DFT results

a shorted capacitor of wurtzite Al0.67Sc0.33N (0001) on Mo(110) and under Ti-ended TiN(111), 8 cation planes thick, ordered alloy with zigzag chains of the rarer cation, bcc Mo and rock-salt TiN strained to fit the film, abrupt single-domain model, polarized toward the top interface, planes counted from the interface that the polarization points away from | r2SCAN+rVV10 (remark: not checked against measurements; the top electrode is strained by up to 5.6%) | local density of states at the Fermi energy in cation plane 1 0.040 per eV per cation | local density of states at the Fermi energy in cation plane 2 0.0043 per eV per cation | local density of states at the Fermi energy in cation plane 3 0.00054 per eV per cation | local density of states at the Fermi energy in cation plane 4 9.2e-05 per eV per cation | local density of states at the Fermi energy in cation plane 5 0.00025 per eV per cation | local density of states at the Fermi energy in cation plane 6 0.0011 per eV per cation
ferroelectric orthorhombic (Pca2_1) Hf0.5Zr0.5O2(111) sandwiched between short-circuited Ir(111) electrodes, 6 cation planes thick, ordered alloy, fcc Ir strained to fit the film, abrupt single-domain model, polarization counted from cubic fluorite, with 1/2 O removed and 1/2 F added for each outermost cation at its top interface, polarized away from the top interface, planes counted from the interface that the polarization points away from | r2SCAN+rVV10 (remark: not checked against measurements) | local density of states at the Fermi energy in cation plane 1 0.052 per eV per cation | local density of states at the Fermi energy in cation plane 2 0.0027 per eV per cation | local density of states at the Fermi energy in cation plane 3 0.00013 per eV per cation | local density of states at the Fermi energy in cation plane 4 0.00017 per eV per cation | local density of states at the Fermi energy in cation plane 5 0.0038 per eV per cation | local density of states at the Fermi energy in cation plane 6 0.067 per eV per cation
MFM capacitor at V = 0 (film: Pca21 ZrO2 (001), both electrodes: Ru (0001)), 8 cation planes thick, hcp Ru strained to fit the film, abrupt single-domain model, polarization counted from cubic fluorite, polarized from bottom to top, with one O moved from the film's outermost layer into the electrode at the bottom interface, one per 80 Å², neutral cell, planes counted from the interface that the polarization points away from | r2SCAN+rVV10 (remark: not checked against measurements; the electrode is strained by up to 5.5%) | local density of states at the Fermi energy in cation plane 1 0.055 per eV per cation | local density of states at the Fermi energy in cation plane 2 0.0033 per eV per cation | local density of states at the Fermi energy in cation plane 3 0.00019 per eV per cation | local density of states at the Fermi energy in cation plane 4 1.6e-05 per eV per cation | local density of states at the Fermi energy in cation plane 5 4.5e-05 per eV per cation | local density of states at the Fermi energy in cation plane 6 0.00052 per eV per cation